Simulation summary

1. Tl2AcNp3O12 (space group C2/m): r²SCAN+U enthalpy of formation -2.64 eV per atom